| crystal | case | functional | remark | AR_↑ [fΩ m²] | AR_↓ [fΩ m²] |
|---|---|---|---|---|---|
| Co_Al at the Σ5(310)[001] STGB in RuAl (CsCl structure) | 3.55 solute atoms/nm² | r2SCAN + Landauer transport | this method missed its lab check on pure metals' clean boundaries; what a magnetic solute adds depends strongly on the functional; may not be converged | 5.25 | 5.19 |
| Mn-decorated (10-13)[1-210] symmetric tilt grain boundary in hcp Ru | replacing Ru, 2.25 solute atoms per nm² | r2SCAN + Landauer transport | this method missed its lab check on pure metals' clean boundaries; the functionals differ widely on the added resistance; what a magnetic solute adds depends strongly on the functional; may not be converged | 0.759 | 0.827 |
| Mn segregated to the Σ11 (113)[1-10] symmetric tilt GB in face-centred cubic Cu | replacing Cu, 3.14 solute atoms per nm² | LDA + Landauer transport | the same calculation in r2SCAN missed its lab check on pure metals' clean boundaries; what a magnetic solute adds depends strongly on the functional; may not be converged | 0.173 | 0.907 |
| (11-27)[1-100] symmetric tilt grain boundary of hcp Ti | - | LDA + Landauer transport | the same calculation in r2SCAN missed its lab check; a lower structure may exist; may depend on the cell's size; its magnetic state is unsure | 6.55 | 6.55 |